DFT results

compound  symmetry  functional  remark  ω_max(Γ) [cm⁻¹]
AgSn2Bi  Cmcm, no. 63  PET-OMat-S (machine-learned potential)  without LO-TO splitting  111